Compound  Symmetry  Case  Method  Computed gap between filled and empty levels [eV]
In$_7$ZrS$_8$  Cm, monoclinic  close pair  HSE06 hybrid DFT  0.000
Ge$_6$Si$_9$Sb  C2/m, monoclinic  far pair  TM  0.000